First-principles data

crystal	case	functional	remark	initial-state chemical shift of the O 1s binding energy from its mean in the defect-free film [eV]	defect-induced initial-state shift in the O 1s binding energy of the same atom [eV]
amorphous InGaZnO4 of low density (4.75 g/cm³)	O atom (neighbours Ga at 1.83 Å (which has 4 O), Zn at 1.90 Å (3 O), In at 2.10 Å (5 O); 2.88 Å from the defect) at an O vacancy (charge +2; the missing O was bonded to 2 Ga and 1 Zn; nearest metals Ga at 2.5 Å, Ga at 2.9 Å, Zn at 3.0 Å, Ga at 3.6 Å and In at 3.8 Å)	r2SCAN	not checked against measurements; a learned potential made the glass; without the cell's charged background, about 0.2 eV higher per unit of positive charge; with the core hole its sign may differ	0.58	1.02